1. Rb2CuNiCl6 (P-3m1), -1% biaxial strain in the (0001) plane: DFT-PBEsol spin polarization around the Fermi energy -17.35 %, largest on-site spin moment 1.279 μB
2. TiRuO3 (R-3m): DFT-PBEsol spin polarization around the Fermi energy 49.84 %, largest on-site spin moment 0.511 μB
3. Cr3Fe (Cmcm), (001)-plane biaxial strain: -0.8%: MVS (remark: doubtful) spin polarization around the Fermi energy 43.70 %, largest on-site spin moment 2.436 μB
4. CoNiCl6 (P-31m), +2% uniaxial strain along [0001]: r2SCAN+rVV10 spin polarization around the Fermi energy 98.81 %, largest on-site spin moment 1.038 μB
5. Ba2LuRuO6 (P4/mmm), on the lattice of Sr2LuRuO6: DFT-PBEsol (remark: doubtful) spin polarization around the Fermi energy 40.30 %
6. MnWP2 (P63/mmc): AM05 (remark: doubtful) spin polarization around the Fermi energy -13.01 %
7. BaSrIrO4 (I4mm): DFT-r2SCAN spin polarization around the Fermi energy -41.82 %, largest on-site spin moment 0.622 μB, E − E(Cmcm ordering) -11.64 meV/atom
8. CrPt5 (P4/mmm): DFT-PBEsol spin polarization around the Fermi energy 4.47 %, G_VRH 99.79 GPa, E_VRH 268.3 GPa, C11 506.7 GPa, C12 151.9 GPa, C13 217.9 GPa